- amorphous SiO2 with a surface OH density of 4.1 nm⁻², band of the antisymmetric C-H stretch of CH2 bonded to C and O (mixed with the antisymmetric C-H stretch of CH3 bonded to C; one mode per cell) at the reacting site after the step O-H* + SiMe3(OEt) → O-SiMe2(OEt)* + CH4, cell area 1.5 nm²: rev-vdW-DF2 (remark: one small patch, and a learned potential made the glass; the product may have lower forms) mean length of the bonds involved in the stretch 1.101 Å